Simulation summary

Task: estimate the HSE06 on r²SCAN geometries result for an In atom (bonded to 5 O at 2.06 to 2.34 Å) in a-InGaZnO4 (cooling rate 3 K/ps) (non-defective cell, melt-quench realization 5) (remark: such values missed their lab check, which had only other elements; a learned potential made the glass).
Answer: indium-115 quadrupolar coupling C_Q 408 MHz